DFT results

* N5 Ta3 [Cmcm, #63], silicon substituting for nitrogen, 8f position, CN = 4 (Ta), average neighbour distance 2.12 Å: HSE06 (remark: this charge state isn't settled) r_min(Si–N), charge state q = -1 1.83 Å, displacement of Si from the lattice site in charge state -1 2.27 Å
* ScAl7N8 [Cm], interstitial Si, an ordered alloy: r2SCAN (remark: the guest may have taken a host atom's site; this charge state isn't settled) r_min(Si–N), charge state q = +4 1.70 Å, r_min(Si–N), charge state q = +3 1.70 Å
* cubic BN, silicon substituting for boron: DD-RSH-CAM r_min(Si–N), charge state q = +1 1.68 Å, displacement of Si from the lattice site in charge state +1 0.00 Å, r_min(Si–N), charge state q = -1 1.70 Å, displacement of Si from the lattice site in charge state -1 0.22 Å
* ordered In0.125Al0.875N [Cm, #8], silicon substituting for indium, atomically ordered alloy: DD-RSH-CAM r_min(Si–N), charge state q = +1 1.77 Å, displacement of Si from the lattice site in charge state +1 0.03 Å
* w-AlN, silicon substituting for nitrogen: DD-RSH-CAM r_min(Si–N), charge state q = +5 1.77 Å, displacement of Si from the lattice site in charge state +5 1.54 Å, r_min(Si–N), charge state q = +2 1.89 Å, displacement of Si from the lattice site in charge state +2 0.57 Å, r_min(Si–Al), charge state q = +1 2.26 Å, displacement of Si from the lattice site in charge state +1 0.16 Å